Zr3Cu3O [Fd-3m], oxygen interstitial
functional: DFT (r2SCAN)
binding energy of one added O atom: 5.64 eV
volume that one added O atom takes up: 1.8 Å³
change of the cell's net moment with one O atom added: 0.00 μB

ScZr3O [Pm-3m], oxygen interstitial
functional: DFT (r2SCAN)
binding energy of one added O atom: 5.66 eV
volume that one added O atom takes up: 2.5 Å³
change of the cell's net moment with one O atom added: 0.00 μB

Ta3GaC [Cmcm], interstitial O
functional: DFT (r2SCAN)
binding energy of one added O atom: 2.66 eV
volume that one added O atom takes up: 7.2 Å³
change of the cell's net moment with one O atom added: 0.00 μB

Sc2Rh6P [Fm-3m], interstitial oxygen
functional: DFT (r2SCAN)
binding energy of one added O atom: 1.11 eV
volume that one added O atom takes up: 6.8 Å³
change of the cell's net moment with one O atom added: 0.00 μB

NaCl-type indium(III) arsenide, interstitial oxygen
functional: DFT (r2SCAN)
binding energy of one added O atom: 1.80 eV
volume that one added O atom takes up: 13.1 Å³
change of the cell's net moment with one O atom added: 0.00 μB

BaCu10P4 [C2/m], interstitial oxygen
functional: DFT (r2SCAN)
binding energy of one added O atom: 2.10 eV
volume that one added O atom takes up: 13.2 Å³
change of the cell's net moment with one O atom added: 0.00 μB

ScTi2Ir2 [I4/mmm], interstitial oxygen
functional: DFT (r2SCAN)
binding energy of one added O atom: 3.56 eV
volume that one added O atom takes up: 4.0 Å³
change of the cell's net moment with one O atom added: 0.00 μB

YHf3N4 [P63/mmc], interstitial oxygen
functional: DFT (r2SCAN)
binding energy of one added O atom: 2.25 eV
volume that one added O atom takes up: 11.7 Å³
change of the cell's net moment with one O atom added: 0.00 μB

D03 Fe3Co [Fm-3m], interstitial O
functional: DFT (r2SCAN)
remark: with a doubt in its output
binding energy of one added O atom: 0.54 eV

nickel digermanide [Cmce], interstitial oxygen
functional: DFT (r2SCAN)
binding energy of one added O atom: 1.17 eV
volume that one added O atom takes up: 9.6 Å³
change of the cell's net moment with one O atom added: 0.00 μB

Mo4N3 [Imm2], interstitial oxygen
functional: DFT (r2SCAN)
remark: with one N atom pushed out of its site, with the framework broken
binding energy of one added O atom: 0.73 eV

MnFeCo6 [Amm2], interstitial oxygen
functional: DFT (r2SCAN)
binding energy of one added O atom: 0.49 eV
volume that one added O atom takes up: 9.9 Å³
change of the cell's net moment with one O atom added: 0.21 μB